DFT results

## Ti6GaPb (space group P-6m2), +1% uniaxial strain along [11-20]
DFT (PBE) results
energy difference ΔE with respect to the unstrained lattice: 0.258 meV/atom
σ (uniaxial, tension positive): 0.499 GPa

## GeSi5 (space group P3m1), biaxially strained by +2.25% in the (0001) plane
DFT-LDA results
energy difference ΔE with respect to the unstrained lattice: 13.17 meV/atom
mean in-plane stress σ∥ (positive = tensile): 4.513 GPa

## MnCoAs (space group P4/nmm), biaxially strained by +2% in the (001) plane
MACE-MPA-0 (machine-learned potential) results
energy difference ΔE with respect to the unstrained lattice: 5.649 meV/atom
mean in-plane stress σ∥ (positive = tensile): 3.183 GPa

## Al2O3 (space group R-3), +1.6% biaxial strain in the (0001) plane, other dimensions held
rigid-ion Morse (force field) results
energy difference ΔE with respect to the unstrained lattice: 9.229 meV/atom
mean in-plane stress σ∥ (positive = tensile): 10.32 GPa

## NiMoAl10 (space group P312), biaxially strained by -0.5% in the (0001) plane
PET-MAD-S 1.6 (machine-learned potential) results
energy difference ΔE with respect to the unstrained lattice: 0.529 meV/atom
mean in-plane stress σ∥ (positive = tensile): -1.154 GPa

## ordered MgS0.25Se0.25Te0.5 (space group P-42m), under biaxial strain of +1% in the (001) plane, other dimensions fixed
DFT-LDA results
energy difference ΔE with respect to the unstrained lattice: 1.571 meV/atom
mean in-plane stress σ∥ (positive = tensile): 0.966 GPa

## Ta3Al5 (space group Pmmm), +4.5% shear strain between [010] and [001]
PET-MAD-S 1.6 (machine-learned potential) results
energy difference ΔE with respect to the unstrained lattice: 9.037 meV/atom
σ_shear: 3.908 GPa

## ordered In0.5Ga0.5Se (space group R3m), +4.5% axial strain in the [1-100] direction
r2SCAN+rVV10 results
energy difference ΔE with respect to the unstrained lattice: 11.83 meV/atom
σ (uniaxial, tension positive): 3.089 GPa

## ordered WSe1.5Te0.5, freestanding sheet, +1.5% in-plane uniaxial strain perpendicular to the shortest lattice vector
DFT (PBEsol) results
energy difference ΔE with respect to the unstrained lattice: 2.375 meV/atom
σ2D (uniaxial, tensile positive): 1.670 N/m

## h-BN, +3% axial strain in the [0001] direction
r2SCAN+rVV10 results
energy difference ΔE with respect to the unstrained lattice: 0.231 meV/atom
σ (uniaxial, tension positive): 0.997 GPa

## monoclinic WO3 (space group P21/c), biaxially strained by -2.4% in the (100) plane
MACE-MPA-0 (machine-learned potential) results
remark: doubtful
energy difference ΔE with respect to the unstrained lattice: 6.322 meV/atom
mean in-plane stress σ∥ (positive = tensile): -3.379 GPa

## CdSiMoO6 (space group P312), +2.4% axial strain in the [1-100] direction
DFT (PBEsol) results
energy difference ΔE with respect to the unstrained lattice: 3.692 meV/atom
σ (uniaxial, tension positive): 4.529 GPa